Simulation summary

clean Cu(111), reaction Ru(EtCp)2 → C14H17Ru* + H* (by C-H scission; Ru(EtCp)2 = bis(ethylcyclopentadienyl)ruthenium) at a full inhibitor layer of p-toluidine (bound by toluidine → C7H8N* + ½ H2; 4.0 per nm²), less one molecule per cell,, lateral cell area 1.48 nm², under 10 Pa of gas by transition-state theory on r2SCAN+rVV10 (remark: not checked against measurements; an unconfirmed saddle; assumes that the H is carried off; the inhibitors move aside, over an unknown barrier; with estimated vibrations) -> log10 of the net rate per site in s⁻¹, ignoring competing reactions (150 °C) -4.1, log10 of the net rate per site in s⁻¹, ignoring competing reactions (250 °C) -3.4, log10 of the net rate per site in s⁻¹, ignoring competing reactions (350 °C) -2.9
a-WO3 surface (4.1 OH nm⁻²) representing the native oxide of tungsten, reaction O-[C5H13O2Si]* + HfCl4 → O-HfCl3* + [C5H13O2Si]Cl at a full inhibitor layer of trimethoxy(propyl)silane (bound by Si(nPr)(OMe)3 + H* → SiC5H13O2* + CH4O; 2.0 per nm²), in-plane cell area 1.46 nm² by HSE06-D3(BJ)//r2SCAN+rVV10 (remark: not checked against measurements; from a constrained structure, not a true saddle; one patch of a glass that a learned potential made) -> transition-state energy (relative to the separated reactants) 1.46 eV, activation barrier (from the adsorbed state) 2.44 eV
amorphous HfO2 with 6.7 OH per nm², carrying the product of O-H* + Ru(PhEt)(Et-chd) → O-Ru(PhEt)(Et-chd·H)*, reaction Ru(PhEt)(Et-chd·H)* + H2 → RuH(PhEt)* + Et-chd·H2, 1.19 nm² cell, gas at 10 Pa by transition-state theory on optB88-vdW//r2SCAN+rVV10 (remark: not checked against measurements; a lower path may exist; one patch of a glass that a learned potential made; the precursor's own reaction is doubtful; the saddle may be that of another motion) -> Arrhenius activation energy of the reaction from the adsorbed state (250 °C) 1.03 eV, log10 of the rate constant of the reaction from the adsorbed state in s⁻¹ (250 °C) 2.0, log10 of the reaction probability per collision (250 °C) -10.5
bare Mo(110), reaction C2F3O* + H2 → C2HF3O + H* at a full inhibitor layer of CF3COOH (bound by CF3COOH → C2OF3* + O* + ½ H2; 3.9 per nm²), 1.54 nm² cell by optB88-vdW//r2SCAN+rVV10 (remark: r2SCAN+rVV10 missed its lab check on layers' densities and losses) -> reaction energy (from the separated reactants to the adsorbed products) -0.50 eV, reaction energy (from the separated reactants to the separated products) 1.25 eV, desorption energy of the gaseous product 1.75 eV